Computed values

Sr16Rh8Ta7NbO48 [I4/m] by r2SCANh → calculated band gap including spin-orbit coupling 2.49 eV, ρ 7.27 g cm⁻³, energy relative to competing phases 1 meV per atom
Cu19Sn16 intermetallic [P1] by r2SCAN+rVV10 → bulk modulus 99 GPa
HfPdSi (hafnium palladium silicide) [Pnma], (101) face by r²SCAN → surface energy γ 2.35 J m⁻²
CaZnSe2 (calcium zinc selenide) [P-4m2] by r2SCAN+rVV10, without spin-orbit coupling, over all directions → electron band mass 0.22 mₑ
Cs2In2Sb3 [P21/c], interstitial Li by r2SCAN+rVV10, against HSE06's band edges → donor ionisation energy (E_C − E_D) 0.44 eV, acceptor level position above E_v 1.03 eV, depth ΔE of the deepest defect level from the closer of E_c and E_v 0.44 eV
CaZn2P2 (calcium zinc phosphide) [P-3m1] by HSE06 → calculated E_g^dir 1.88 eV, ρ 4.01 g cm⁻³, energy relative to competing phases -108 meV per atom
KMgSb (potassium magnesium antimonide) [P4/nmm] by PBEsol → ρ 3.28 g cm⁻³, energy relative to competing phases -119 meV per atom
CaGd4O7 [P-1], interstitial Si by r²SCAN → lattice volume expansion due to a single silicon interstitial 21.3 Å3, Si-induced change in net cell magnetic moment (one atom added) 0.00 μ_B